Calculated properties

Formula & Case & Functional & Remark & Result \\
\hline
freestanding Hf0.5Zr0.5O2 membrane with (101) faces and 8 cation layers, derived from the polar oIII polymorph (Pca2_1) & polar axis [001], Hf planes alternating with Zr planes, adsorbed F⁻ (positive face) and H⁺ (negative face), each at a coverage of 1 per 37 Å² & one-shot HSE06 on r2SCAN+rVV10 orbitals and geometries & not checked against measurements; the bare film is only metastable & formation energy per pair of surface charges from the clean film and HF (negative when energetically favoured) -3.283 eV \\
freestanding ZrO2 membrane with (101) faces and 8 cation layers, derived from the polar oIII polymorph (Pca2_1) & bulk P along [001], HF surface density of 3 per 37 Å² on each of the two faces & LDA on r2SCAN+rVV10 geometries & not checked against measurements; includes the effect of the field from its faces' net charge; the bare film is only metastable; it may have no barrier to the lower form; only metastable & adsorption energy per HF relative to the bare film (negative if favorable) -2.194 eV \\
freestanding HfO2 membrane with (001) faces and 3 cation layers, derived from the polar oIII polymorph (Pca2_1) & polar axis ∥ c, H2O adsorbed on both sides (2 per side per 26 Å² cell), the positive side losing 1 H⁺ per cell to the negative side & r2SCAN+rVV10 & not checked against measurements; the bare film is only metastable & E_ads(H2O) per cell vs. the bare slab (negative = favourable) -9.403 eV \\